Compound; Space group; Theory; Lowest optical-branch frequency at the BZ center (negative for an imaginary mode) [cm⁻¹]; Mean κ_lat (T = 300 K) [W/m·K]; Phonon thermal conductivity κph in the plane normal to c at 300 K [W/m·K]; c-axis κ_lat at 300 K [W/m·K]; Average κL at 300 K (isotopically pure) [W/m·K]
Al2CS; I-42d; r2SCAN meta-GGA; 201.5; 63.31; 62.30; 65.32; 64.55